tetragonal ordered Cd₀.₅Zn₀.₅Se [P4̄m2] / GGA-PBEsol / structural energy difference relative to the Pmc21 form: 1.39 meV/atom
trigonal ordered Mg₀.₅Zn₀.₅O [P3m1] / MACE-MPA-0 (machine-learned potential) / structural energy difference relative to the Pmc21 form: 4.60 meV/atom
tetragonal TiVO₄ [I4̄m2], started as F222 / SevenNet-0 (machine-learned potential) / structural energy difference relative to the Pmc21 form: -4.69 meV/atom